Computed values

## wolframite InTaO4 (P2/c), Cl on O's site, site 4g at 0.24 0.12 0.6
r²SCAN with HSE06 band edges results
zero-phonon line energy E$_{ZPL}$ for capture of a hole by the defect with charge 0: 4.52 eV
relaxation energy for hole capture in charge state 0: 1.04 eV
mean phonon energy of the q → q + 1 hole-capture transition with q = 0: 67 meV
lower bound to the Huang-Rhys S factor for hole capture at a centre in charge state 0: 15.5
ΔE$_{b}$ (classical, nonradiative hole capture, q = 0): 2.92 eV
emission maximum assuming radiative hole capture by a center of charge 0: 3.48 eV